Calculated properties

* Sr5O3 [No. 63]: DFT-r2SCAN magnetic moment 0.00 μ_B/atom
* PbMg2O4 [No. 51]: DFT-r2SCAN magnetic moment 0.00 μ_B/atom
* Ge3S5 [No. 54]: r²SCAN+rVV10 magnetic moment 0.00 μ_B/atom
* Ni9N [P312]: DFT-r2SCAN (remark: the magnetic order is undecided) magnetic moment 0.43 μ_B/atom